Computed values

PBEsol predicts that Pb<sub>2</sub>HfSnO<sub>6</sub> [P4/mmm] (external pressure of 20 GPa) has a calculated lowest direct bandgap of 2.478 eV.
PET-OMat-S (machine-learned potential) gives ordered PbS<sub>0.5</sub>Se<sub>0.25</sub>Te<sub>0.25</sub> [Pm] (remark: doubtful: it includes the strain energy of another functional's geometry) a ΔH<sub>f</sub> of -0.48 eV atom⁻¹.
PBEsol predicts that HfRhGe [P-62m] (+1% isotropic strain within the (0001) plane) has a calculated band gap of 0.00 eV.
PET-MAD-S 1.6+D3(BJ) (machine-learned potential) predicts that ordered InP<sub>0.8</sub>As<sub>0.2</sub> [I-4m2] ((001) plane strained biaxially by +1.5%, remaining dimensions unchanged) has a strain energy of 4.981 meV atom⁻¹ and an average in-plane normal stress (+ tensile, − compressive) of 1.991 GPa.